DFT results

| Crystal | Symmetry | Functional | Result |
|---|---|---|---|
| Ca2IrGa | R3m, no. 160 | r2SCAN+rVV10 | permittivity at 633 nm (ε1) 0.55; permittivity at 633 nm (ε2) 12 |
| Ba4Y2Cu5PdO14 | Fmmm, no. 69 | r2SCAN+U | volume 14 Å³/atom |
| Fe3Ni2N | P4132 | r2SCAN meta-GGA | magnetisation 1.80 T; spin polarisation at Fermi level -86 % |
| TiTe5 | Cm, no. 8 | r2SCAN+rVV10 | shear modulus 14.9 GPa; Young's modulus 36.9 GPa; Poisson ratio 0.24; density 6.16 g/cm³; hydrostatic bulk modulus 21.2 GPa; universal anisotropy index 3.6 |